optB88-vdW//rev-vdW-DF2 predicts that H transfer from adsorbed EtCpH to the Rh(100) surface to form adsorbed EtCp (EtCpH: 1-ethylcyclopentadiene) (remark: the same calculation in rev-vdW-DF2 missed its lab check) has an energy barrier for the surface reaction from the adsorbed initial state of 0.21 eV and an apparent activation barrier, referenced to the gas-phase reactant of -2.38 eV.
rev-vdW-DF2 gives the bond scission of adsorbed CH2NCH2 that gives CH2NCH* and H* on platinum (111) (remark: this method missed its lab check) an energy barrier for the surface reaction from the adsorbed initial state of 0.78 eV.
optB88-vdW//rev-vdW-DF2 gives the reaction Co(tmeda)Cl2* → Co(CH3N(CH3)CH2CHN(CH3)CH3)Cl2* + H* on Si-terminated CoSi2(111) precovered with 6.1 I per nm² (1.49 nm² cell, tmeda: tetramethylethylenediamine) (remark: the same calculation in rev-vdW-DF2 missed its lab check on clean surfaces' barriers; an adsorbed state may be short-lived; the barrier may be too high, as the path starts above the reactants' lowest state; the layer rearranges into a higher form than its reference, and a lower one may exist; the search may have missed a lower arrangement of the layer) an energy barrier for the surface reaction from the adsorbed initial state of 2.63 eV.
RPBE//rev-vdW-DF2 predicts that the reaction Al(Me-amd)(CH3)2* → Al(CH3)2* + Me-amd* on Al/Cu-terminated θ-CuAl2(101) (Me-amd: N,N'-dimethylacetamidinate) (remark: the reactant is unbound in this method, so this means little) has an energy barrier for the surface reaction from the adsorbed initial state of 0.17 eV.
RPBE//rev-vdW-DF2 predicts that the reaction Ta(HN(CH3)2)(N(CH3)2)4(NH)* → Ta(N(CH3)2)4(NH)* + HN(CH3)2* on N-terminated ε-TaN(10-11) (remark: the top lies below the separated reactants or products) has an energy barrier for the surface reaction from the adsorbed initial state of -0.08 eV.
optB88-vdW//rev-vdW-DF2 gives the fragmentation of surface-bound Ti(CH3)2 into surface-bound Ti(CH3) and CH3 on the Si-terminated (021) plane of C49-type TiSi2 (a shortest, b longest) (remark: the same calculation in rev-vdW-DF2 missed its lab check; a bond is so stretched that an adsorbate may be little more than its pieces) an energy barrier for the surface reaction from the adsorbed initial state of 0.01 eV.
RPBE//rev-vdW-DF2 predicts that dissociation of adsorbed CH3N(CH3)CH2C(CH3)O into CH3CCH2N(CH3)CH3* and O* on Al-terminated NiAl(100) has an energy barrier for the surface reaction from the adsorbed initial state of 0.80 eV and an apparent activation barrier, referenced to the gas-phase reactant of -1.02 eV.
r2SCAN+rVV10//rev-vdW-DF2 predicts that the surface reaction N(CH3)2_ads → CH3NCH2_ads + H_ads on RuAl(110), Al/Ru termination (remark: the same calculation in rev-vdW-DF2 missed its lab check; the slab's lower magnetic state isn't used) has an energy barrier for the surface reaction from the adsorbed initial state of 0.25 eV.